amorphous InGaZnO4 (cooled at 270 K/ps), Ga atom (bonded to 4 O; 3.73 Å from the defect) at an O vacancy holding two H (charge +2; as one H on metal and a hydroxyl; the missing O was bonded to 2 In and 2 Ga; nearest metals Ga at 1.8 Å, In at 2.0 Å, Ga at 2.4 Å, In at 2.6 Å and In at 3.7 Å) by r2SCAN (remark: not checked against measurements; a learned potential made the glass; without the cell's charged background, about 0.2 eV higher per unit of positive charge; with the core hole its sign may differ) => initial-state Ga 1s binding energy relative to the average for gallium in the defect-free film 0.28 eV, initial-state gallium 1s core-electron binding energy minus that of the same atom without the defect 0.12 eV